Simulation summary

Task: estimate the DFT (PBEsol) result for a neutral vacant O site (Va_O) (site 3 of 4) in WGe2SiO8 in Cmm2 (supercell of 24 atoms).
Answer: electronic density of states near the Fermi level (within about 0.4 eV) 0.234 states/eV per atom

Q: What does DFT (PBEsol) give for a Nb-on-Zr substitution (Nb_Zr) in ferroelectric orthorhombic zirconium dioxide (1/8 substitution)?
A: The net spin magnetic moment per cell is 1 Bohr magnetons.

Task: estimate the r2SCAN meta-GGA result for a Cd3S2Se(11-20) slab in P-3m1 (film 7.7 angstroms in thickness).
Answer: CBM depth below vacuum 4.7 eV

Q: What does DFT-LDA give for Ga4PAs2Sb in Pmm2 (remark: doubtful: the gap is so narrow that the bands may be inverted)?
A: The CBM effective mass is 0.03 m_0.